{"compound": "Al2O3 film on (0001)-oriented 4H-SiC", "system": "O atom (bonded to 4 Al at 1.85 to 2.27 Å; 2.4 Å from the defect's centre; 2.2 Å into the amorphous Al2O3 from the interface at the C face (000-1) of 4H-SiC) at an O vacancy (charge +2; 2.1 Å into the amorphous Al2O3 from the interface at the C face (000-1) of 4H-SiC) in a stack", "method": "PBEsol ΔSCF on HSE06 geometries", "remark": "atoms' shifts narrowly missed their lab check; one small model of the interface; includes a wider rearrangement of the stack", "ΔBE(O 1s) vs. the interior mean of defect-free amorphous Al2O3 [eV]": 0.95, "initial-state O 1s CLS vs. the mean line of the defect-free a-Al2O3 interior [eV]": 1.53, "core-hole screening part of the oxygen 1s XPS peak shift from the mean position inside the defect-free amorphous Al2O3 layer [eV]": -0.58}
{"compound": "orthorhombic Hf0.5Zr0.5O2(100) slab supported on non-crystalline SiO2", "system": "O atom (bonded to 1 Zr at 1.91 Å and 1 Hf at 1.95 Å with an angle of 154°; 2.2 Å from the defect's centre; 0.8 Å into the orthorhombic Hf0.5Zr0.5O2 from the interface) at an O vacancy (charge +2; 3.0 Å into the orthorhombic Hf0.5Zr0.5O2 from the interface) in a stack", "method": "PBEsol ΔSCF on HSE06 geometries", "remark": "atoms' shifts narrowly missed their lab check; one small model of the interface; the alloy is an ordered stand-in", "EB(O 1s, with defect) − EB(O 1s, same atom without defect) [eV]": 0.34, "O 1s ΔBE, initial-state part (with defect minus without, same atom) [eV]": 0.33, "final-state (screening) contribution to the O 1s binding energy shift relative to the same atom in the defect-free structure [eV]": 0.01}
{"compound": "bare GaAs(110)", "system": "O atom (bonded to C and Si, and to Ga of the surface; one of 2 alike) of intact adsorbed Si(OEt)4, coverage 0.74 per nm²", "method": "HSE06 ΔSCF on r2SCAN+rVV10 geometries", "remark": "not checked against measurements", "O 1s binding energy shift vs. O bound to C and Si in gaseous Si(OEt)4 [eV]": 0.50}
{"compound": "amorphous In-Ga mixed oxide with a molar In-to-Ga ratio of 2:1", "system": "O atom (neighbours Ga at 1.84 Å (which has 4 O), Ga at 1.89 Å (4 O), In at 2.18 Å (5 O); 3.05 Å from the defect) at an O vacancy holding one H (charge -1; as H on metal; the missing O was bonded to 1 In and 2 Ga; nearest metals In at 1.5 Å, Ga at 2.1 Å, Ga at 2.1 Å, In at 3.2 Å and Ga at 3.4 Å)", "method": "r2SCAN ΔSCF", "remark": "not checked against measurements; a learned potential made the glass; the structure isn't a minimum in HSE06; it may ionize in a larger cell; metals trap two of the electrons, and in HSE06 such forms are almost never as stable as charge +1; without the cell's charged background, about 0.2 eV higher per unit of positive charge", "ΔBE(O 1s) relative to the O mean in the defect-free film [eV]": 0.51}
{"compound": "In-Ga-Zn oxide (amorphous, 4:1:1 metal atomic ratio)", "system": "O atom (neighbours Ga at 1.94 Å (which has 3 O), In at 2.05 Å (4 O), In at 2.30 Å (6 O), In at 2.33 Å (6 O); 3.17 Å from the defect) at an O vacancy holding one H (charge -1; as H on metal; the missing O was bonded to 2 In, 1 Ga and 1 Zn; nearest metals In at 1.7 Å, Ga at 1.8 Å, Zn at 2.3 Å, In at 2.5 Å and Zn at 3.8 Å)", "method": "LAK ΔSCF on r2SCAN geometries", "remark": "not checked against measurements; a learned potential made the glass; metals trap two of the electrons, and in HSE06 such forms are almost never as stable as charge +1; without the cell's charged background, about 0.2 eV higher per unit of positive charge", "ΔBE(O 1s) relative to the O mean in the defect-free film [eV]": 0.17}
{"compound": "amorphous Ga-Zn oxide (Ga:Zn = 1:1)", "system": "O atom (neighbours Ga at 1.83 Å (which has 4 O), Ga at 1.85 Å (4 O), Zn at 2.01 Å (3 O); 3.2 Å from the defect) at an O vacancy holding one H (charge +1; as H on metal; the missing O was bonded to 2 Ga and 1 Zn; nearest metals Ga at 1.6 Å, Ga at 2.0 Å, Zn at 2.5 Å, Zn at 3.1 Å and Zn at 3.3 Å)", "method": "LAK ΔSCF on r2SCAN geometries", "remark": "not checked against measurements; a learned potential made the glass; without the cell's charged background, about 0.2 eV higher per unit of positive charge", "ΔBE(O 1s) relative to the O mean in the defect-free film [eV]": 0.64}
{"compound": "uncovered (0001) face of cobalt", "system": "O atom (bonded to 2 H, and to Co of the surface) of intact adsorbed H2O, coverage 1.19 per nm²", "method": "PBEsol ΔSCF on r2SCAN+rVV10 geometries", "remark": "not checked against measurements", "XPS chemical shift of O 1s vs. O bonded to 2 H in H2O(g) (adsorbate-free surface work function added) [eV]": -1.62}
{"compound": "In-Ga-Zn oxide (amorphous, 3:1:1 metal atomic ratio)", "system": "O atom (of those within 4 Å) whose 1s level changes most at an O vacancy (charge +2)", "method": "r2SCAN ΔSCF", "remark": "not checked against measurements; a learned potential made the glass; without the cell's charged background, about 0.2 eV higher per unit of positive charge; some sites aren't minima in HSE06; some sites include a lasting rearrangement of the glass", "site-averaged O 1s CLS in 4-fold indium coordination (4 sites, site BE minus mean O BE in the defect-free film) [eV]": 0.47, "avg. ΔBE(O 1s) (5 sites bonded to 1 In + 1 Ga + 1 Zn, vs. mean O BE of the defect-free film) [eV]": 0.18}
{"compound": "hydroxylated hexagonal La2O3(0001) surface at a coverage of 10.0 OH nm⁻²", "system": "surface O atom (bonded to 3 La, and to Hf of the adsorbate; 0.3 Å below the adsorbate-free surface's top heavy atom) beside the adsorbed product of the step O-H* + O-Hf(C5H5)(NMe2)2* → (O)2Hf(C5H5)(NMe2)* + HNMe2 (earlier: HfCp(NMe2)3 binds at O-H and loses NMe2 as HNMe2), coverage 0.83 per nm²", "method": "PBEsol ΔSCF on r2SCAN+rVV10 geometries", "remark": "its lab check passed, but had no case like this; one of several forms of this termination; the surface is metastable, as it has a lower form; the substrate's O line converged slowly; the product may have lower forms; a little less sure, as it converged slowly", "O 1s binding energy shift relative to the substrate peak [eV]": 0.86}
{"compound": "In-Ga-Zn oxide (amorphous, 10:1:1 metal atomic ratio)", "system": "O atom (neighbours In at 2.04 Å (which has 5 O), In at 2.07 Å (5 O), In at 2.15 Å (6 O); 2.74 Å from the defect) at an O vacancy holding one H (charge -1; as H on metal; the missing O was bonded to 3 In and 1 Zn; nearest metals In at 2.1 Å, In at 2.1 Å, Zn at 2.2 Å, In at 2.6 Å and Zn at 3.7 Å)", "method": "LAK ΔSCF on r2SCAN geometries", "remark": "not checked against measurements; a learned potential made the glass; it may ionize in a larger cell; metals trap two of the electrons, and in HSE06 such forms are almost never as stable as charge +1; without the cell's charged background, about 0.2 eV higher per unit of positive charge", "ΔBE(O 1s) relative to the O mean in the defect-free film [eV]": -0.27}
{"compound": "amorphous Ga2O3", "system": "O atom (neighbours Ga at 1.89 Å (which has 4 O), Ga at 1.92 Å (4 O), Ga at 1.93 Å (5 O); 2.17 Å from the defect) at an O vacancy holding one H (charge +1; as H on metal; the missing O was bonded to 3 Ga; nearest metals Ga at 1.9 Å, Ga at 2.0 Å, Ga at 2.4 Å, Ga at 2.8 Å and Ga at 3.6 Å)", "method": "LAK ΔSCF on r2SCAN geometries", "remark": "not checked against measurements; a learned potential made the glass; without the cell's charged background, about 0.2 eV higher per unit of positive charge", "ΔBE(O 1s) relative to the O mean in the defect-free film [eV]": 0.34}
{"compound": "amorphous Ga-Zn oxide (Ga:Zn = 2:1)", "system": "O atom (neighbours Ga at 1.83 Å (which has 4 O), Ga at 1.86 Å (4 O), Zn at 1.89 Å (4 O)), defect-free, quenched sample 5", "method": "HSE06 ΔSCF on r2SCAN geometries", "remark": "not checked against measurements; a learned potential made the glass", "ΔBE(O 1s) relative to the O mean in the defect-free film [eV]": 0.14}